According to ωB97X-D3(BJ), gaseous COF2⁻ (doublet, anion of: carbonyl fluoride) has a C–O distance of 1.224 angstrom, a C–F distance (center to ligand) of 1.454 angstrom, an angle subtended at C by two F atoms of 101 deg and a F–C–O interatomic angle of 117 deg. At the ωB97X-D3(BJ) level, gaseous CO2⁻ (doublet, anion of: carbon dioxide) (remark: the ion is at best metastable) shows a C–O distance (center to ligand) of 1.230 angstrom and an angle subtended at C by two O atoms of 137 deg. At the ωB97X-D3(BJ) level, gaseous FCO⁺ (singlet, cation of: fluoroformyl radical) shows a C–O distance of 1.114 angstrom, a C–F distance of 1.202 angstrom and a F–C–O interatomic angle of 180 deg.